DFT results

We ran PET-OMAD-S (machine-learned potential) on Mg substituting for Al (site 1 of 2) in Ga2AlSb3 in P3m1 (1 in 6) and found that its substitution energy is 0.24 eV. We ran PBEsol on W substituting for Ta (site 1 of 3) in Ta3MoS6 in R3 (16.7% W) and found that its density of states within about 0.4 eV of the Fermi level is 0.520 states/eV per atom. We ran r2SCAN+D3(BJ)-ATM on the point defect Vac_S× (next to 4 Cd) in Zn₂Cd₂S₃Se in P3m1, #156 (32-atom cell, from the pure elements) (remark: doubtful: it includes the strain energy of another functional's geometry) and found that its formation energy is 3.19 eV. When the (100) surface of HfNb3N4 in Imm2 (6.0 Å film) is calculated with PBE, the surface energy is 2.39 J/m2.